First-principles data

DFT (PBEsol) predicts that zinc-blende AlP in F-43m (+3% biaxial strain in the (111) plane, other dimensions held) has a strain energy per atom of 22.79 meV per atom and an average in-plane stress (σ_xx + σ_yy)/2 (tensile > 0) of 5.648 GPa.